formula; symmetry; method; volume [Å³/atom]
MoZn8; I4/mmm; DFT (r2SCAN); 14.1
trigonal ordered GaP0.5As0.25Sb0.25; P3m1, no. 156; DFT (r2SCAN); 22.9
orthorhombic Bi2BaS4; Cmcm, no. 63; DFT (r2SCAN); 27.6
tetragonal AuPtPd2; P4/mmm, no. 123; hybrid DFT (HSE06); 15.6
cubic VAg3Te4; P-43m, no. 215; DFT (r2SCAN); 32.9
rhombohedral KCsSe; R-3m, no. 166; DFT (r2SCAN); 44.0
TiMoGe4; F222; DFT (r2SCAN); 15.5
orthorhombic CuNi; Pmmn, no. 59; DFT-PBEsol; 10.8